First-principles data

free-standing (111) slab of polar orthorhombic (Pca21) ZrO<sub>2</sub> with 6 cation layers, c-polarized, +P face with 1 extra OH⁻ and −P face with 1 extra H⁺, doped 2 Al for Zr with 1 O vacancy per 46 Å² cell, dopants at the −P surface by LDA on r2SCAN+rVV10 geometries (remark: the same calculation in r2SCAN+rVV10 missed its lab check; includes a lasting rearrangement of the host) → segregation energy from the film's middle (negative if favorable) -0.548 eV per Al
amorphous In-Ga-Zn oxide (In:Ga:Zn = 3:1:1), O atom (neighbours Zn at 2.01 Å (which has 5 O), Zn at 2.07 Å (4 O), In at 2.11 Å (5 O), Zn at 2.13 Å (5 O)), defect-free, quenched sample 8 by r2SCAN meta-GGA (remark: not checked against measurements; a learned potential made the glass) → initial-state O 1s binding-energy shift (relative to its element's mean in the defect-free film) -0.31 eV
amorphous phase of In-Ga-Zn-O with 1:1:2 cation stoichiometry, O atom (bonded to 1 In, 1 Ga and 2 Zn; 3.47 Å from the defect) at an O vacancy (charge +2; the missing O was bonded to 1 Ga and 2 Zn; nearest metals Zn at 2.4 Å, Zn at 2.5 Å, Ga at 3.0 Å, Zn at 3.1 Å and Ga at 3.3 Å) by r2SCAN meta-GGA (remark: such values missed their lab check; a learned potential made the glass) → quadrupole coupling C_Q of ¹⁷O -2.45 MHz, field-gradient asymmetry η 0.81
BaZrO<sub>3</sub> perovskite (2 In_Zr + 1 O vacancy per 8 f.u.), most stable configuration found, relaxed to zero stress, Pmm2, a<sub>pc</sub> ≤ b<sub>pc</sub> ≤ c<sub>pc</sub> by PBEsol on r2SCAN+rVV10 geometries (remark: not checked against measurements; its symmetry isn't settled) → mean Born effective charge of In along a 3.83 e, mean Born effective charge of In along b 3.83 e, mean Born effective charge of In along c 2.27 e, mean Born effective charge of O along a -2.81 e, mean Born effective charge of O along b -2.82 e, mean Born effective charge of O along c -2.74 e
4H-carborundum [P6<sub>3</sub>mc], F<sub>i</sub>–Sc<sub>Si</sub>, 4H polytype, charge +1, spin 1/2, on the quasi-cubic site of Si, about Cs symmetry, nucleus: Sc with 1 F at 1.88 Å, 4 C at 2.06 to 2.20 Å and 3 Si at 2.60 Å, part of the defect, 2.17 Å from the atom with the most spin by r2SCAN on HSE06 geometries (remark: not checked against measurements) → quadrupole coupling eQVzz/h of ⁴⁵Sc -23.3 MHz
amorphous HfO2 with 6.7 OH per nm², C atom (in C4H10O3P; bonded to 2 H and 2 C; one of 2 alike) of reacted BuPO3H2 (split into C4H10O3P (on Hf) and H (on O)), coverage 0.42 per nm² by HSE06 ΔSCF on r2SCAN+rVV10 geometries (remark: not checked against measurements; one small patch, and a learned potential made the glass; other products may be lower) → core-level C 1s binding-energy shift (relative to C bonded to 2 H and 2 C in gaseous BuPO3H2, a mean over 2 such atoms) -0.93 eV
otherwise clean (11-20)-oriented InN surface, reaction NH3(g) + C2H5* → NH2* + C2H6(g) (exchange with a surface group; the molecule's H atom bonds to the surface group's C atom, and the rest of the molecule stays on the surface) at a surface In atom, N-H at a neighbouring site, 1.40 nm² periodic surface cell by rev-vdW-DF2//r2SCAN+rVV10 (remark: not checked against measurements; the barrier may be largely the molecule's release from another site; the path ends above the lowest product, and the step's own rise may be far lower) → overall barrier (largest rise from any state to a later one, desorption included) 1.71 eV
a-InGaO (In:Ga = 1:2), Ga atom (bonded to 4 O; 2.77 Å from the defect) at interstitial H (charge +1; as a hydroxyl; nearest metals Ga at 2.5 Å, Ga at 2.6 Å, Ga at 2.8 Å, Ga at 2.9 Å and In at 3.1 Å) by HSE06 on r2SCAN geometries (remark: such values missed their lab check; a learned potential made the glass; includes a lasting rearrangement of the glass; the sign means little, as η is near 1) → quadrupole coupling C_Q of ⁷¹Ga 18.4 MHz
alpha-quartz silicon dioxide, K<sub>i</sub>–C<sub>O</sub>, charge 0, spin 1/2, about C1 symmetry, nucleus: Si with 3 O at 1.61 to 1.65 Å and 1 C at 1.84 Å, part of the defect, 1.84 Å from the atom with the most spin by DD-PBE0 on HSE06 geometries (remark: the isotropic part lacks core polarization) → isotropic ²⁹Si hyperfine coupling a 48.3 MHz, axial ²⁹Si hyperfine coupling b (A∥ = a + 2b) -1.72 MHz
Si<sub>4</sub>O<sub>5</sub>N<sub>2</sub> (amorphous), reaction Si-N + HBr → Si-Br + H-N of one molecule with one Si-N bond, one reaction site picked for a low-lying product, bond length 1.75 Å, first shell of the attacked Si: 2 O and 2 N, of the leaving N: 3 Si at 88° and 137° to the bond by PBE0-D3(BJ) on r2SCAN+rVV10 geometries (remark: a learned potential made the glass) → calculated gap of the cell at Γ (before the molecule comes) 6.73 eV, calculated gap of the cell at Γ (with the molecule beside it, before it reacts) 6.69 eV, calculated gap of the cell at Γ (at the transition state) 5.49 eV, calculated gap of the cell at Γ (in the product) 6.76 eV
copper [Fm-3m], shear plane (111), shear direction [1-10], remaining stresses zero by r2SCAN meta-GGA → shortest Cu-Cu distance (among the unstrained crystal's neighbours, at the highest stress) 2.46 Å, longest Cu-Cu distance (among the unstrained crystal's neighbours, at the highest stress) 2.67 Å
the aqueous oxidation of the Ge-Si bond of GeH2F-SiH3 (a cluster model of SiGe) by HO2⁻, 3 further explicit waters, etchant at 1 mol/L, an alternative to the lowest path found, multistep oxidation by ωB97M-V/SMD//B3LYP-D4 (remark: this method missed its lab check; rough, as a constrained structure stands in for a saddle; the vibrations don't confirm a saddle; ωB97M-V's barriers for Ge and SiGe are far above those from measured etch rates) → Gibbs energy barrier at 25 °C (largest rise from the reactants or any minimum reached first) 49.7 kJ/mol
interstitial H in non-crystalline In-W oxide of metal ratio In:W = 5:1 by r2SCAN meta-GGA (remark: a learned potential made the glass; not checked against measurements; in r2SCAN it would probably ionise first at some sites) → standard deviation over sites of the lowest single-hop barrier (charge -1, from H on metal to a hydroxyl) 0.38 eV, standard deviation over sites of the lowest single-hop barrier (charge -1, H moves among the metals) 0.24 eV
isolated system of two neutral lutetium atoms, collision: head-on, energy: CM frame, electronic state: lowest found by scalar-relativistic Hartree-Fock (remark: not checked against measurements) → distance of closest approach (at 1000 eV) 0.744 Å, distance of closest approach (at 3000 eV) 0.567 Å
cassiterite (stannic oxide), Zn<sub>Sn</sub>–Sb<sub>Sn</sub>, charge 0, spin 1/2, about Cs symmetry, nucleus: Sn with 6 O at 1.99 to 2.16 Å, 2.16 Å from the atom with the most spin by HSE06 hybrid DFT (remark: the isotropic part lacks core polarization) → isotropic ¹¹⁹Sn hyperfine coupling a 116 MHz, axial ¹¹⁹Sn hyperfine coupling b (A∥ = a + 2b) 6.29 MHz
metathesis reaction InH<sub>2</sub>Cl + AlH<sub>3</sub> → InH<sub>3</sub> + AlH<sub>2</sub>Cl in the gas phase by ωB97M-V//ωB97X-D3(BJ) (remark: not checked against measurements) → reaction enthalpy at 298 K -40.0 kJ/mol, Gibbs energy of reaction at 100 °C and 1 bar -39.6 kJ/mol, Gibbs energy of reaction at 200 °C and 1 bar -39.5 kJ/mol, Gibbs energy of reaction at 300 °C and 1 bar -39.3 kJ/mol, Gibbs energy of reaction at 400 °C and 1 bar -39.2 kJ/mol